First-principles data

A surface Hf atom (bonded to 6 O, and to O of the adsorbate; 0.8 Å below the adsorbate-free surface's top heavy atom; one of 2 alike) beside reacted H2O2 (split into HO2 (on Hf) and H (on O)) on pristine monoclinic HfO2(-111) (0.76 nm⁻² coverage) was studied in PBEsol ΔSCF on r2SCAN+rVV10 geometries (remark: its lab check passed, but had no case like this; other products may be lower; less sure for a transition metal in a compound), where its core-level Hf 4f7/2 binding-energy shift (relative to the substrate's own line) equals -0.05 eV.
A Hf atom (in a molecule with no bond to the surface; bonded to 4 N) of intact adsorbed Hf(NEt2)4 on (101)-oriented α-cristobalite SiO2 with a single-silanol surface concentration of 4.9 × 10¹⁴ cm⁻² (0.61 nm⁻² coverage) was studied in HSE06 ΔSCF on r2SCAN+rVV10 geometries (remark: not checked against measurements; at best metastable, as a reacted form is lower; less sure for a transition metal in a compound), where its core-level Hf 4f7/2 binding-energy shift (relative to Hf bonded to 4 N in gaseous Hf(NEt2)4) equals 0.61 eV.